Computed values

free-standing (101) slab of polar orthorhombic (Pca21) HfO₂ with 8 cation layers, polar direction c, strained -3% along both in-plane directions, no surface passivation, sides designated by the polarization of the bulk-truncated slab by r2SCAN+rVV10 (remark: not checked against measurements; the film left that phase as it relaxed, and what it became depends on the search) -> slab excess energy over the equally strained bulk, divided by the combined area of both faces 2.186 J m⁻², ΔE vs. unstrained bulk m-phase (P21/c) 712.6 meV per cation, vacuum level of the positively polarized surface relative to the negatively polarized surface 0.00 eV
free-standing (001) slab of polar orthorhombic (Pca21) ZrO₂ with 6 cation layers, polar direction c, strained -1.5% along both in-plane directions, no surface passivation, sides designated by the polarization of the bulk-truncated slab by HSE06 on r2SCAN+rVV10 geometries (remark: not checked against measurements; the film left that phase as it relaxed, and what it became depends on the search) -> slab excess energy over the equally strained bulk, divided by the combined area of both faces 1.406 J m⁻², ΔE vs. unstrained bulk m-phase (P21/c) 459.9 meV per cation, vacuum level of the positively polarized surface relative to the negatively polarized surface 0.00 eV